Simulation summary

Tl₂Na₂PBr [#99] by DFT (PBE) (remark: doubtful: the gap is so narrow that the bands may be inverted) -> reciprocal of the direction-averaged inverse hole effective mass 0.569 m_0